First-principles data

| Compound | System | Theory | Remark | Result |
|---|---|---|---|---|
| Si(100)-(2×1):H surface (one H per dimer atom) after substitution of I for H at 5.1 sites/nm² | recoil ejection of SiI from the surface, kick along the outward normal to the group SiI as a whole, which has 3 Si-Si bonds to the surface and whose Si lies 2.35 Å below the highest atom, 1.18 nm² cell at 0 K | PBEsol on r²SCAN geometries | the same calculation in r2SCAN missed its lab check on differences between elements' cohesive energies | unrelaxed removal energy of neutral SiI (all atoms fixed) 6.12 eV |
| rearranged form of bare monoclinic HfO2(001), then modified (added HCl: 0.9 per nm²) | recoil ejection of Cl from the surface, kick along the outward normal to the Cl atom, which has 2 Cl-Hf bonds to the surface and lies 0.86 Å below the highest atom, 1.06 nm² cell at 0 K | r²SCAN+rVV10 on r²SCAN geometries | not checked against measurements | unrelaxed removal energy of neutral Cl (all atoms fixed) 6.06 eV |
| clean Ge(100)-p(2×2) buckled-dimer surface after addition of 1.6 HF per nm² | recoil ejection of GeF from the surface, kick along the outward normal to the group GeF as a whole, which has 3 Ge-Ge bonds to the surface and whose Ge lies 1.68 Å below the highest atom, 1.28 nm² cell at 0 K | r2SCAN | this method missed its lab check on differences between elements' cohesive energies | unrelaxed removal energy of neutral GeF (all atoms fixed) 4.95 eV |
| pristine Mo(100) | recoil ejection of Mo from the surface, kick along the outward normal to the Mo atom, which has 9 Mo-Mo bonds to the surface and is outermost, 0.79 nm² cell at 0 K | PBEsol on r²SCAN geometries | the same calculation in r2SCAN missed its lab check on differences between elements' cohesive energies | unrelaxed removal energy of neutral Mo (all atoms fixed) 7.97 eV |